Calculated properties

| compound | symmetry | system | method | remark | substitution energy E<sub>sub</sub> [eV] |
|---|---|---|---|---|---|
| InY<sub>3</sub>O | P6<sub>3</sub>/mmc | Se on the O site (Se<sub>O</sub>), 1 in 6 | DFT-LDA | doubtful: it includes the strain energy of another functional's geometry | 4.91 |
| AlGa<sub>5</sub>P<sub>5</sub>As | P3m1 | Si on the P site (Si<sub>P</sub>) (site 1 of 5), 1 in 15 | GGA-PBEsol | - | 1.61 |
| monoclinic InVO4 | C2/m | Nb substituting for In (site 2 of 2), 1 in 4 | r²SCAN | - | -2.06 |
| 1T-NbS<sub>2</sub> | - | Bi on the S site (Bi<sub>S</sub>), 1 in 18 | rVV10 | - | 2.07 |
| VPt3S8 | P-3m1 | Bi substituting for Pt (site 1 of 2), 1 in 9 | HSE06+D3(BJ) | - | 1.88 |
| Zn<sub>2</sub>GeSiP<sub>4</sub> | I-4 | B on the Si site (B<sub>Si</sub>), 1 in 4 | OFR2 | doubtful: it includes the strain energy of another functional's geometry | 1.15 |
| RhNbZr<sub>2</sub> | P4/mmm | Ni on the Rh site (Ni<sub>Rh</sub>), 1 in 8 | r²SCAN+rVV10 | - | 1.07 |
| MoVO<sub>5</sub> | Cm | Se on the O site (Se<sub>O</sub>) (next to 1 Mo), 1 in 20 | HSE | doubtful: it includes the strain energy of another functional's geometry | 3.30 |
| Sn8Ge7Si | P1 | As substituting for Sn (site 3 of 8), 1 in 16 | HSE | doubtful: it includes the strain energy of another functional's geometry | 0.55 |
| La3InO6 | Cmc21 | Cd substituting for In, 1 in 4 | r²SCAN+rVV10 | - | 2.88 |
| In<sub>6</sub>Ir | P4/mmm | Cd on the In site (Cd<sub>In</sub>) (site 1 of 3), 1 in 24 | SCAN+rVV10 | doubtful: it includes the strain energy of another functional's geometry | 0.05 |
| α-Ge<sub>3</sub>N<sub>4</sub> | - | Zn on the Ge site (Zn<sub>Ge</sub>) (site 1 of 2), 1 in 12 | GGA-PBEsol | - | 3.74 |
| SnSr<sub>2</sub>O<sub>4</sub> | Cmce | Bi on the Sn site (Bi<sub>Sn</sub>), 1 in 4 | GGA-PBEsol | - | 2.95 |
| M'-type TaYO<sub>4</sub> | - | Cd on the Y site (Cd<sub>Y</sub>), 1 in 4 | DFT-LDA | doubtful: it includes the strain energy of another functional's geometry | 9.40 |
| 2H-WTe2 | P63/mmc | Zn substituting for W, 1 in 8 | r²SCAN+rVV10 | doubtful | 2.35 |
| ZrZn | Pm-3m | Ga substituting for Zn, 1 in 16 | r²SCAN | - | -0.52 |
| Y<sub>8</sub>C<sub>3</sub>NS<sub>4</sub> | R-3m | P on the S site (P<sub>S</sub>) (site 2 of 2), 1 in 8 | vdW-DF3-opt2 | doubtful: it includes the strain energy of another functional's geometry | 1.91 |
| CaAgRhH6 | F-43m | Ni substituting for Rh, 1 in 4 | PET-OMat-S (machine-learned potential) | - | 1.49 |
| Ru<sub>2</sub>NaKO<sub>6</sub> | C2/c | Ba on the K site (Ba<sub>K</sub>), 1 in 4 | r²SCAN+D3(BJ) | not the ground state | -2.28 |
| InS | Pnnm | Si substituting for S, 1 in 16 | r²SCAN+rVV10 | - | 3.35 |
| MoTaSe<sub>2</sub>Te<sub>2</sub> | P3m1 | Br on the Te site (Br<sub>Te</sub>) (site 1 of 4), 1 in 12 | rVV10 | - | 0.00 |
| Pb<sub>3</sub>Zr<sub>5</sub>Sb | P6<sub>3</sub>/mcm | Mg on the Pb site (Mg<sub>Pb</sub>), 1 in 12 | HSE | - | 1.49 |
| In4Al4P5Sb3 | Pm | Ge substituting for P (site 4 of 5), 1 in 10 | HSE | doubtful: it includes the strain energy of another functional's geometry | 1.50 |
| Sn<sub>2</sub>Ba<sub>3</sub>O<sub>7</sub> | Cmmm | S on the O site (S<sub>O</sub>) (site 4 of 4), 1 in 14 | HSE | - | 0.98 |